Simulation summary

Cu2NiSr in #160 by DFT (r2SCAN) => B_0 68 GPa
Ge3HoNi in #65 by DFT (r2SCAN) => B_0 109 GPa
FO3SeY in #14 by DFT (r2SCAN) => B_0 70 GPa
B24Ba3Y in #123 by DFT (r2SCAN) => B_0 159 GPa
B4CrV3 in #25 by DFT (r2SCAN) => B_0 295 GPa
Co2Sn3 in #194 by DFT (r2SCAN) => B_0 94 GPa
SmTl in #221 by DFT (r2SCAN) => B_0 60 GPa
Ba8PdRh3 in #166 by r2SCAN+rVV10 => B_0 13 GPa
Bi5Ti10V in #97 by DFT (r2SCAN) => B_0 95 GPa
La2Pt2Y3 in #12 by DFT (r2SCAN) => B_0 49 GPa
In2LaRh3 in #191 by DFT (r2SCAN) => B_0 124 GPa
LaPt2Si2Y in #164 by DFT (r2SCAN) => B_0 117 GPa
CoGa4NiSc2 in #38 by DFT (r2SCAN) => B_0 120 GPa
BIn2OY6 in #225 by DFT (r2SCAN) => B_0 76 GPa
LaAu6Al4 in P-6m2 by DFT (r2SCAN) => B_0 121 GPa
potassium dawsonite (KAl(CO3)(OH)2) by DFT (r2SCAN) => B_0 48 GPa
C4H6N2O6 in #2 by r2SCAN+rVV10 => B_0 21 GPa
Ir6MnTi5 in #71 by DFT (r2SCAN) => B_0 234 GPa
SrAgBiS3 in P21/m by r2SCAN+rVV10 => B_0 52 GPa
HfMoO6V2 in #146 by r2SCAN+U => B_0 194 GPa
PbSnTe2 in #123 by r2SCAN+rVV10 => B_0 46 GPa
ScSi3 in #63 by DFT (r2SCAN) => B_0 97 GPa
Ca5Cu2Zn in I4/mcm by DFT (r2SCAN) => B_0 31 GPa
MnIn2F8 in C2/m by r2SCAN+U => B_0 83 GPa